DFT results

| formula | symmetry | case | method | magnetic moment on the Mo atom [μB] |
|---|---|---|---|---|
| Cu | Fm-3m, cubic | molybdenum impurity atom on the (100) facet, unreconstructed, with the step along [011], on the vicinal (9 -1 1) surface with terraces 11.4 Å wide, one Mo per 7.6 Å of step, with Mo in place of a top-layer Cu atom at the step's foot | PBEsol | 0.4 |